Calculated properties

Calculations on monoclinic La6N5 (space group No. 12) with HSE yield a theoretical band gap of 0.00 eV.
With HSE, we obtain for LT-magnesium nickel hydride a theoretical band gap of 2.51 eV. Measurements on it find a band gap of 1.68 eV (low-temperature monoclinic, powder, resistivity and reflection).
Calculations on cubic Mo2FrO6 (space group No. 227) with HSE yield a theoretical band gap of 0.00 eV.
Calculations on monoclinic Ti6CN (space group No. 12) with r²SCAN yield a theoretical band gap of 0.00 eV.
With r2SCAN+U+rVV10, we obtain for triclinic TiPbRbCl6 (space group No. 1) a theoretical band gap of 1.75 eV.
With HSE, we obtain for monoclinic Fe2GeP (space group No. 14) a theoretical band gap of 0.00 eV.
Calculations on trigonal NbPuSrO6 (space group No. 163) with HSE yield a theoretical band gap of 3.20 eV.
Calculations on trigonal InTiHfC (space group No. 164) with r²SCAN yield a theoretical band gap of 0.00 eV.
With r²SCAN, we obtain for BiTeO4 (space group C2/c) a theoretical band gap of 0.00 eV.
Calculations on Mg5Rh6Si (space group Cmmm) with HSE yield a theoretical band gap of 0.00 eV.
Calculations on monoclinic Hf2BaO5 (space group No. 12) with HSE yield a theoretical band gap of 5.11 eV.
Calculations on hexagonal InNb4C2P (space group No. 187) with r²SCAN yield a theoretical band gap of 0.00 eV.
Calculations on rhombohedral NpBrClF (space group No. 160) with HSE yield a theoretical band gap of 3.47 eV.
Calculations on Ca3Co2Cu2P4 (space group P-3m1) with HSE yield a theoretical band gap of 0.00 eV.
Calculations on triclinic C28H32N6 (space group No. 2) with HSE yield a theoretical band gap of 4.49 eV.
With HSE, we obtain for tetragonal CrCoMg30O32 (space group No. 123) a theoretical band gap of 2.07 eV.
Calculations on tetragonal NpNa4O5 (space group No. 87) with HSE yield a theoretical band gap of 4.16 eV.
Calculations on C9H6Br2Cl2N4O2 (space group P-1) with HSE yield a theoretical band gap of 1.67 eV.
With HSE, we obtain for monoclinic AlCs3Te3 (space group No. 14) a theoretical band gap of 3.07 eV.
With HSE, we obtain for rhombohedral NiMgLi2F6 (space group No. 146) a theoretical band gap of 6.59 eV.
With HSE, we obtain for triclinic Sb3SeS3 (space group No. 2) a theoretical band gap of 0.00 eV.
Calculations on orthorhombic AgK2RbF4 (space group No. 63) with HSE yield a theoretical band gap of 4.57 eV.
With HSE, we obtain for orthorhombic HgAg2GeTe2Se2 (space group No. 42) a theoretical band gap of 0.26 eV.
With r²SCAN, we obtain for tetragonal CrW3Nb4 (space group No. 123) a theoretical band gap of 0.00 eV.